Computed values

Na_Zn–Na_Zn in zinc blende ZnS (most favourable atomic arrangement for each defect charge) was studied in HSE06 (remark: the pair may not be bound; not checked against measurements), where its lowest principal elastic dipole moment at charge -2 and E_F = E_v (positive sign: defect expands the lattice) equals 10.1 eV, its middle principal elastic dipole moment at charge -2, Fermi level at VBM (sign convention: positive expands the crystal) equals 12.3 eV and its largest principal value of the elastic dipole tensor in charge state -2 with the Fermi level at the VBM (positive for lattice expansion) equals 12.4 eV. Within r2SCAN, S_Si–Te_Si in diamond cubic elemental silicon (Fd-3m) (most favourable atomic arrangement for each defect charge) is found to have a lowest principal elastic dipole moment at charge +2 and E_F = E_v (positive sign: defect expands the lattice) of 3.5 eV, a middle principal elastic dipole moment at charge +2, Fermi level at VBM (sign convention: positive expands the crystal) of 3.5 eV and a largest principal value of the elastic dipole tensor in charge state +2 with the Fermi level at the VBM (positive for lattice expansion) of 17.9 eV.